DFT results

Compound & System & Theory & Remark & ⁶⁹Ga isotropic hyperfine coupling [MHz] & Dipolar hyperfine coupling T(⁶⁹Ga) (A∥ = A$_{iso}$ + 2T) [MHz] \\
\hline
wurtzite GaN & Ge$_\text{Ga}$–Vac$_\text{N}$ complex, charge +1, spin 1/2, about C3v symmetry, nucleus: Ga with 4 N at 1.94 to 1.97 Å, 3.23 Å from the atom with the most spin, mean of 3 alike & PBEsol on HSE06 geometries & the isotropic part lacks core polarization & 41.5 & 3.95 \\